Computed values

Task: estimate the DFT-r2SCAN result for Zr3Sr2O8 (C2/m).
Answer: electron effective mass m* 1.30 m₀

Task: estimate the DFT-r2SCAN result for Mg8Sn3Si (Pm-3m).
Answer: electron effective mass m* 0.34 m₀

Task: estimate the r²SCAN+U result for K2LiUBr6 (Fm-3m).
Answer: electron effective mass m* 0.43 m₀

Task: estimate the DFT-r2SCAN result for PtSrO3 (Cmcm).
Answer: electron effective mass m* 1.50 m₀

Q: What does r²SCAN+U give for CrMn2Pb2O9 (P-1)?
A: The electron effective mass m* is 3.20 m₀.

Q: What does r²SCAN+rVV10 give for Ba2S3 (Cm)?
A: The electron effective mass m* is 0.68 m₀.

Q: What does r²SCAN+rVV10 give for KNp2Br6 (C2/m)?
A: The electron effective mass m* is 19.00 m₀.

Task: estimate the DFT-r2SCAN result for NpYLa2O8 (P2/m).
Answer: electron effective mass m* 3.90 m₀

Q: What does r²SCAN+rVV10 give for SrGa2Se4 (Cccm)?
A: The electron effective mass m* is 0.37 m₀.

Q: What does r²SCAN+rVV10 give for Sr4SnTe5 (I4)?
A: The electron effective mass m* is 0.25 m₀.

Q: What does r²SCAN+rVV10 give for PbSrO2 (P21/m)?
A: The electron effective mass m* is 0.96 m₀.

Q: What does r²SCAN+U give for TiNaF4 (Pbcn)?
A: The electron effective mass m* is 45.00 m₀.

Q: What does DFT-r2SCAN give for Na3TeO3F3 (R3)?
A: The electron effective mass m* is 0.73 m₀.

Q: What does r²SCAN+rVV10 give for C10H14CdN8O2 (P-1)?
A: The electron effective mass m* is 3.50 m₀.

Task: estimate the r²SCAN+rVV10 result for DyCaCsBr6 (P-31c).
Answer: electron effective mass m* 6.50 m₀

Q: What does r²SCAN+U give for Li2PbVCl6 (R3)?
A: The electron effective mass m* is 2.10 m₀.